Calculated properties

crystal	symmetry	theory	lowest zone-centre optic mode frequency (negative when imaginary) [1/cm]
trigonal RuNbN2	P-3m1, #164	GGA-PBEsol	-191.7